Calculated properties

DFT (PBEsol) run on C2GePb5 in R3m finished: density of states within about 0.2 eV of the Fermi energy = 0.327 states/eV per atom
DFT (r2SCAN) run on Al4AuGa2La in P4/mmm finished: ρph(300 K) in the ab plane = 27.34 μΩ cm, phonon-limited resistivity along the c axis at room temperature = 36.53 μΩ cm, dimensionless electron–phonon coupling λel-ph = 0.294, conduction-electron mean free path at room temperature = 10.83 nm
DFT-LDA run on cubic perovskite BaO3Si finished: electron effective mass m* = 0.27 m₀
DFT (PBEsol) run on Al3CaFe2 in P4/mmm, strained +1.12% in shear between [110] and [001] (remark: doubtful: it relaxed to a cell whose proportions differ from the given one's by over 8%) finished: magnetic moment per atom = 0.18 Bohr magnetons per atom
hybrid DFT (HSE06) run on Au2GeSTe2 in P3m1 finished: density of states within about 0.2 eV of the Fermi energy = 0.375 states/eV per atom
DFT (r2SCAN) run on AsCaISr in R3m (remark: without LO-TO splitting) finished: maximum zone-center phonon frequency (no LO-TO splitting) = 203 1/cm
DFT (r2SCAN) run on As2GaInO8 in P-1 finished: direction-averaged hole mass mh (harmonic mean) = 1.497 m₀
DFT (PBEsol) run on Pb3Pt5 in Cmmm, in the unit cell of Rh5Pb3 finished: lowest optical phonon frequency at Γ (imaginary shown as negative) = -36.87 1/cm
DFT (r2SCAN) run on N2TiZn in P3m1 finished: mean high-frequency relative permittivity = 10.74, orientationally averaged refractive index in the long-wavelength limit = 3.277
DFT (r2SCAN) run on Ba2H2S in I4/mmm (remark: without LO-TO splitting) finished: maximum zone-center phonon frequency (no LO-TO splitting) = 900 1/cm
hybrid DFT (HSE06) run on AlInSb2 in Pmn2_1 finished: theoretical VBM–CBM gap = 1.09 eV
PET-OMat-S (machine-learned potential) run on NbO6Pb2Ti in P4/mmm finished: elastic stiffness c44 = 64.22 GPa, Poisson's ratio (Hill) = 0.311, polycrystalline longitudinal elastic wave velocity vl = 5.783 km/s, isotropic aggregate VS = 3.031 km/s, ΘD (elastic) = 426.3 K
hybrid DFT (HSE06) run on IrPtScSn in I-4m2 finished: E_form = -0.96 eV atom⁻¹
DFT (PBEsol) run on P2Ru2Sr in I4/mmm finished: bulk modulus K = 94 GPa
HISS+SOC run on Cu2STe2Zr in C2/m finished: theoretical VBM–CBM gap = 0.93 eV
MACE-MPA-0 (machine-learned potential) run on Ag2FeS4V in Amm2 (remark: not the ground state; doubtful) finished: average volume per atom = 21.6 A^3/atom
hybrid DFT (HSE06) run on LuO4W in Cmmm finished: average volume per atom = 12.5 A^3/atom
ADP (force field) run on hcp Ni in P6_3/mmc finished: lowest optical phonon frequency at Γ (imaginary shown as negative) = 142.7 1/cm
DFT (r2SCAN) run on Pb3Se2Sn2Te3 in Imm2 finished: E_form = -0.46 eV atom⁻¹
DFT (r2SCAN) run on AlRhRu4 in P-6m2 finished: (ρλ)_c = 18.80 10⁻¹⁶ Ω m²
MACE-MPA-0 (machine-learned potential) run on Tl2WO4 in I-42m finished: average volume per atom = 28.5 A^3/atom
DFT (r2SCAN) run on BiRbSTe in R3m finished: electron effective mass m* = 0.19 m₀
PET-OMAD-S (machine-learned potential) run on Ca4GeSi in R-3m finished: VRH shear modulus G = 20.99 GPa, E_Hill = 53.20 GPa, elastic stiffness c11 = 64.83 GPa, elastic stiffness c12 = 23.03 GPa, elastic stiffness c13 = 26.56 GPa, elastic stiffness c33 = 61.18 GPa
DFT-LDA run on C2Mg in P4_2/mnm, +0.5% biaxial strain parallel to (001) finished: lowest optical phonon frequency at Γ (imaginary shown as negative) = -108.4 1/cm, mean high-frequency relative permittivity = 4.331, orientationally averaged refractive index in the long-wavelength limit = 2.081, linear birefringence (e-ray index minus o-ray index) = -0.166